formula & symmetry & case & theory & result \\
\hline
CaTi2O4 & No. 63 & substitutional Ta impurity at the Ti site, 1/12 substitution & r2SCAN meta-GGA & DOS within ~0.4 eV of E_F 0.416 states/eV per atom \\
NiCu2Al & No. 123 & - & r2SCAN meta-GGA & DOS within ~0.4 eV of E_F 0.400 states/eV per atom \\
cubic Laves phase NbCo2 & - & - & HSE12s & DOS within ~0.4 eV of E_F 0.689 states/eV per atom \\
Mg2Rh5CoB2 & No. 127 & neutral Mg monovacancy, periodic cell with 40 atoms & r2SCAN meta-GGA & DOS within ~0.4 eV of E_F 0.436 states/eV per atom; spin polarization ratio near the Fermi energy -21.96 %; total spin moment per cell 12.83 μB; largest atomic spin magnetic moment 2.350 μB \\
CaNi4Al8 & No. 12 & neutral Ni monovacancy, periodic cell with 26 atoms & DFT-LDA & DOS within ~0.4 eV of E_F 0.363 states/eV per atom \\
orthorhombic MnAl6 & - & substitutional Si impurity at the Al site (site 1 of 3), 1/36 substitution & optB88-vdW & DOS within ~0.4 eV of E_F 0.315 states/eV per atom \\
Zn2AlTe4 & No. 111 & substitutional Cd impurity at the Al site, 1/4 substitution & DFT (PBEsol) & DOS within ~0.4 eV of E_F 0.568 states/eV per atom \\
Fe2Co3Sb4 & No. 8 & - & r2SCAN meta-GGA & DOS within ~0.4 eV of E_F 0.605 states/eV per atom; spin polarization ratio near the Fermi energy -22.20 %; largest atomic spin magnetic moment 2.935 μB \\
Ti2Rh & No. 139 & - & r2SCAN+SOC & DOS within ~0.4 eV of E_F 0.559 states/eV per atom \\
FeRu4Co4Ni & No. 83 & - & DFT (PBEsol) & DOS within ~0.4 eV of E_F 1.369 states/eV per atom; spin polarization ratio near the Fermi energy -14.32 %; largest atomic spin magnetic moment 2.561 μB \\
Fe4Pt5Pd & No. 123 & substitutional Ni impurity at the Fe site (site 2 of 2), dopant: Ni, 25% & LAK & DOS within ~0.4 eV of E_F 0.719 states/eV per atom; spin polarization ratio near the Fermi energy -56.43 %; total spin moment per cell 12.91 μB; largest atomic spin magnetic moment 3.372 μB \\
Pd3Au3Ag3InSn5 & No. 146 & - & HISS & DOS within ~0.4 eV of E_F 0.214 states/eV per atom \\
Hf5Pd3 & No. 123 & - & optB86b-vdW & DOS within ~0.4 eV of E_F 0.793 states/eV per atom \\
TaRuCo2 & No. 139 & neutral Ru monovacancy, periodic cell with 32 atoms & r2SCAN+SOC & DOS within ~0.4 eV of E_F 1.061 states/eV per atom \\
Sc4Cu2ZnAl & No. 166 & neutral Zn monovacancy, periodic cell with 32 atoms & optB88-vdW & DOS within ~0.4 eV of E_F 0.949 states/eV per atom \\
Ta2Ni3Rh & Amm2 & - & DFT (PBEsol) & DOS within ~0.4 eV of E_F 0.576 states/eV per atom \\
Nb5B2As & No. 69 & neutral As monovacancy, periodic cell with 32 atoms & HSE06 hybrid DFT & DOS within ~0.4 eV of E_F 0.326 states/eV per atom \\
Ta7Ge & No. 69 & - & AM05 & DOS within ~0.4 eV of E_F 0.958 states/eV per atom \\
Mg2VO4 & No. 227 & substitutional Pd impurity at the Mg site, 1/16 substitution & DFT (PBEsol) & DOS within ~0.4 eV of E_F 0.338 states/eV per atom; spin polarization ratio near the Fermi energy 96.02 %; total spin moment per cell 6 μB; largest atomic spin magnetic moment 0.958 μB \\
Ru2Pt3 & R-3m & Pd substituting for Pt (next to 12 Pt), 1 in 21 & DFT (PBEsol) & DOS within ~0.4 eV of E_F 1.059 states/eV per atom \\
Mn3Co2Pt2Ni5 & Pm & - & optPBE-vdW & DOS within ~0.4 eV of E_F 1.287 states/eV per atom; spin polarization ratio near the Fermi energy -8.30 %; largest atomic spin magnetic moment 3.265 μB \\
La2Pd3InSn4 & P-4m2 & neutral Sn vacancy (site 3 of 3), 30-atom cell & WC & DOS within ~0.4 eV of E_F 0.501 states/eV per atom \\
Ta3MoGa2C2 & No. 156 & - & r2SCAN+SOC & DOS within ~0.4 eV of E_F 0.390 states/eV per atom \\
Ti3Ta3Ge4 & No. 5 & neutral antisite Ge on the Ta sublattice (6-fold site), periodic cell with 30 atoms & r2SCAN meta-GGA & DOS within ~0.4 eV of E_F 0.439 states/eV per atom \\